Simulation summary

## Bi2Sb2SeTe5, two-dimensional crystal
rSCAN results
remark: doubtful
electron affinity: 4.22 eV

## TiSnS4, sheet
PBE results
electron affinity: 6.33 eV

## Ge2CO2, sheet, +3% biaxial strain in its plane
PBEsol results
electron affinity: 5.93 eV

## SnAsSe, sheet
HSE06@PBE results
electron affinity: 3.82 eV